{"compound": "the reaction HCHO* → CH2* + O* on Mo(110) precovered with 10.7 O per nm²", "system": "1.12 nm² cell", "method": "rev-vdW-DF2", "remark": "this method missed its lab check on clean surfaces' barriers; the layer has a lower arrangement that the search missed", "ETS − EIS, with the adsorbed reactant as initial state [eV]": 0.87, "TS energy shift, covered minus clean surface, gas-referenced [eV]": 0.83}
{"compound": "decomposition of surface-bound CH₃CH(CH₃)OH to surface-bound CH₃CH(CH₂)OH and H on Ir(111) with 2.9 coadsorbed CH₂CHCH₂ per nm²", "system": "1.03 nm² of surface per periodic cell", "method": "r2SCAN+rVV10//rev-vdW-DF2", "remark": "the same calculation in rev-vdW-DF2 missed its lab check on clean surfaces' barriers; the layer rearranges into a higher form than its reference, and a lower one may exist", "ETS − EIS, with the adsorbed reactant as initial state [eV]": 0.79, "TS energy shift, covered minus clean surface, gas-referenced [eV]": 0.57}
{"compound": "reaction Rh(cyclo[CH2CHCHCHCHCH])(EtCp)* → Rh(EtCp)* + cyclo[CH2CHCHCHCHCH]* on Rh(100)", "method": "optB88-vdW//rev-vdW-DF2", "remark": "the same calculation in rev-vdW-DF2 missed its lab check; an adsorbate's ring lies on the surface, and has nearly left its metal; the barrier may be far too high, as the path may not begin at the reactant's lowest pose", "ETS − EIS, with the adsorbed reactant as initial state [eV]": 0.76}
{"compound": "reaction Ru(cyclo[CCHCHCHCHCH])(chd)* → Ru(chd)* + cyclo[CCHCHCHCHCH]* on Ru(0001) precovered with 7.5 CO per nm²", "system": "1.59 nm² cell, chd: 1,3-cyclohexadiene", "method": "rev-vdW-DF2", "remark": "this method missed its lab check on clean surfaces' barriers; an adsorbate's ring lies on the surface, and has nearly left its metal", "ETS − EIS, with the adsorbed reactant as initial state [eV]": 0.56}